Task: estimate the PBEsol result for NaCdP (P6_3/mmc, No. 194).
Answer: lowest optical phonon at the zone centre (negative if imaginary) -47.09 cm⁻¹

Task: estimate the r2SCAN result for ordered AlAs0.5Sb0.5 (P-4m2, No. 115).
Answer: lowest optical phonon at the zone centre (negative if imaginary) 86.33 cm⁻¹, mean lattice thermal conductivity at 300 K 54.29 W/(m K), lattice thermal conductivity across the c axis at 300 K 56.85 W/(m K), lattice thermal conductivity along the c axis at 300 K 49.18 W/(m K) and mean lattice thermal conductivity at 300 K with a single isotope of each element 55.78 W/(m K)

Q: What does LDA give for InSiS3 (P-31m) (+1% biaxial strain in the (0001) plane)?
A: The lowest optical phonon at the zone centre (negative if imaginary) is 51.12 cm⁻¹.

Q: What does PET-OMat-S (machine-learned potential) give for NaInS2 (P-3m1, No. 164)?
A: The lowest optical phonon at the zone centre (negative if imaginary) is 94.32 cm⁻¹.

Q: What does r2SCAN give for LaCuSeTe (R-3m, No. 166)?
A: The lowest optical phonon at the zone centre (negative if imaginary) is 27.52 cm⁻¹.

Q: What does r2SCAN give for RbTaSCl4 (C2, No. 5) (+2% biaxial strain in the (010) plane)?
A: The lowest optical phonon at the zone centre (negative if imaginary) is 36.97 cm⁻¹, the mean electronic relative permittivity is 3.191 and the long-wavelength refractive index (mean over directions) is 1.786.

Task: estimate the LDA+U result for Ca3InO (Pm-3m, No. 221).
Answer: lowest optical phonon at the zone centre (negative if imaginary) 115.3 cm⁻¹

Task: estimate the PBEsol result for Ti3Mo3Si4 (Amm2, No. 38).
Answer: lowest optical phonon at the zone centre (negative if imaginary) 128.4 cm⁻¹

Q: What does PET-OMAD-S (machine-learned potential) give for GaB3Sb2As2 (Cm, No. 8) (-2% uniaxial strain along [010])?
A: The lowest optical phonon at the zone centre (negative if imaginary) is 61.93 cm⁻¹.

Task: estimate the r2SCAN result for SnCSi (Imm2, No. 44) (+2.4% biaxial strain in the (001) plane, other dimensions held).
Answer: lowest optical phonon at the zone centre (negative if imaginary) 93.76 cm⁻¹

Q: What does PBEsol give for Lu3Ag2Al (P-3m1, No. 164)?
A: The lowest optical phonon at the zone centre (negative if imaginary) is 50.89 cm⁻¹, the resistivity from phonons at 300 K (in the basal plane) is 38.09 μΩ cm, the resistivity from phonons at 300 K (along c) is 56.20 μΩ cm, the electron-phonon coupling constant λ is 0.440 and the electrons' mean free path at 300 K is 4.414 nm.

Q: What does PET-OMat-S (machine-learned potential) give for Ag3Zn (I4/mmm, No. 139)?
A: The lowest optical phonon at the zone centre (negative if imaginary) is 80.86 cm⁻¹.